DFT results

According to optB88-vdW//rev-vdW-DF2, the conversion of adsorbed Mo(CH3)Cl4 and adsorbed hydrogen into adsorbed MoCl4 and adsorbed CH4 on Mo(321) (remark: the same calculation in rev-vdW-DF2 missed its lab check; the barrier may be far too high, as the path may not begin at the reactant's lowest pose) has a reaction barrier referenced to the separately adsorbed reactants of 1.50 eV.